First-principles data

## Ge<sub>2</sub>TeI<sub>2</sub> [R-3m]
HSE06+D3 results
energy relative to the most stable decomposition products: 27 meV per atom

## CsSrAs [P-62m]
r2SCAN+rVV10 results
density ρ: 4.38 g/cc
energy relative to the most stable decomposition products: 179 meV per atom
cohesive energy per atom: 2.77 eV/atom

## LiMo<sub>6</sub>S<sub>8</sub> [R-3]
DFT-PBEsol results
atomic volume: 17.6 Å³/atom

## KAg<sub>3</sub>O<sub>2</sub> [Ibam]
DFT-r2SCAN results
density ρ: 6.03 g/cc
energy relative to the most stable decomposition products: 16 meV per atom
cohesive energy per atom: 3.03 eV/atom